DFT results

Q: What does r2SCAN+rVV10 give for Cu₃Au(111) in contact with C(110) (diamond structure) (remark: this method failed its lab check)?
A: The contact angle is 45 degrees.